r²SCAN gives a C interstitial defect in cubic titanium nickel antimonide (Ti₃Ni₁₂Sb) (space group Im3̄m) a binding energy of one added C atom of -1.26 eV, a volume that one added C atom takes up of 8.5 Å³ and a change of the cell's net moment with one C atom added of 0.00 μB. DFT-LDA gives BaThSbS (space group P4/nmm) a formation energy of -1.5 eV per atom. r2SCAN+rVV10 predicts that trigonal LiBaMg₂MnO₄(PO₄)₂ (space group P3̄) has a shear modulus of 40 GPa and a Young's modulus of 97 GPa. HSEsol predicts that CuInW2O8 (space group C2/c) has a net magnetic moment of 0.0 μB per atom. HSE predicts that orthorhombic gallium tin bromide (GaSn₂Br₅) (space group Cmcm) has a calculated band gap of 2.3 eV. r²SCAN gives CeHfO4 (space group I41/a) a density of 8.50 g/cm³, an energy above competing phases of 70 meV/atom and a cohesive energy of 7.31 eV/atom. r2SCAN+rVV10 predicts that trigonal YCdAsSe (space group P3̄) has a bulk modulus of 58 GPa. r²SCAN predicts that rhombohedral MoTeO₆ (space group R3̄) has a density of 5.50 g/cm³, an energy above competing phases of 56 meV/atom and a cohesive energy of 4.56 eV/atom.